Calculated properties

With SCAN+rVV10, we obtain for ZrTa2MoS8 in Pmm2 (remark: doubtful) a cell volume per atom of 19.9 Å³/atom.
With PET-OMat-S (machine-learned potential), we obtain for a neutral La vacancy (next to 1 La, 12 Ni and 3 Y) in La3YNi8 in Cm (36-atom cell, from the pure elements) an E_f of -0.02 eV.
With GAM, we obtain for neutral H at an interstitial site (H_i) in W2S3Se in Imm2 (24-atom host supercell, chemical potentials taken from the elemental phases) (remark: doubtful: it includes the strain energy of another functional's geometry) an E_f of 1.57 eV.
With DFT (PBEsol), we obtain for SmNi2Ge2 in I4/mmm a D(E) averaged from about 0.2 eV below to about 0.2 eV above EF of 2.465 states/eV per atom, a near-EF spin polarization of 68.86 % and a maximum site-projected spin moment of 5.516 Bohr magnetons.
Calculations on the (100) surface of ScRu2P2 in I4/mmm (7.9 Å film) with HISS yield an E_vac − EF of 4.58 eV.
Calculations on a Cl-for-As substitution (Cl_As) in chalcopyrite ZnGeAs2 in I-42d (1 in every 16 substituted) with r2SCAN+rVV10 (remark: doubtful: it includes the strain energy of another functional's geometry) yield a ΔE_sub of 0.73 eV.
With r2SCAN+D3(BJ), we obtain for 3R-CuAlO2 (11-20) (film thickness 8.5 Å) an IP of 4.65 eV.
Calculations on a neutral P-site vacancy (V_P) (site 1 of 3) in InAl5P3Sb3 in P3m1 (48-atom supercell) with HISS yield a calculated E_LUMO − E_HOMO of 0.000 eV.
Calculations on BaLaAgS3 (0 1 0) in P2_1/m (film thickness 8.5 Å) with HISS+SOC yield a conduction band minimum below the vacuum level of 2.33 eV.
With HSE06 hybrid DFT, we obtain for ThCr2Si2-type TbFe2Ge2 in I4/mmm (remark: doubtful: the run may have ended in a false, metastable or unconverged electronic or spin state) a D(E) averaged from about 0.2 eV below to about 0.2 eV above EF of 0.886 states/eV per atom, a near-EF spin polarization of -72.79 % and a maximum site-projected spin moment of 6.073 Bohr magnetons.
With MS-PBEl, we obtain for Pb substituting for Ti (site 3 of 5) in Ti5Cr2C2N5 in R3m (20% Pb) a D(E) averaged from about 0.4 eV below to about 0.4 eV above EF of 0.253 states/eV per atom, a near-EF spin polarization of 12.71 %, a cell spin magnetic moment of 5.02 Bohr magnetons and a maximum site-projected spin moment of 2.633 Bohr magnetons.
Calculations on KMnCl3 (1 0 1) in P4/mbm (film thickness 8.1 Å) with r2SCAN meta-GGA (remark: not the ground state) yield a maximum site-projected spin moment of 4.475 Bohr magnetons.